{"formula": "tetragonal YbSi3", "sg": "I4/mmm, no. 139", "xc": "DFT-LDA", "density of states within about 0.4 eV of the Fermi energy [states/eV per atom]": 0.337}
{"formula": "tetragonal Cu2HgSnS4", "sg": "I-42m, no. 121", "case": "Mg_Cu, sublattice concentration 1/8", "xc": "GAM", "remark": "doubtful: it includes the strain energy of another functional's geometry", "energy of substitution [eV]": -1.04}